DFT results

Formula & Space group & System & Method & Result \\
\hline
HfZrTi₂S₈ & Cmm2 & +2% biaxial strain in the (001) plane & DFT-PBE & hole effective mass mh* harmonically averaged over directions 0.293 m_0; ΔE vs. the undeformed cell 6.387 meV/atom; average in-plane stress (σxx + σyy)/2 (tensile > 0) 2.403 GPa \\
HfZr2SiO8 & Cmm2 & - & DFT-PBE & hole effective mass mh* harmonically averaged over directions 2.335 m_0 \\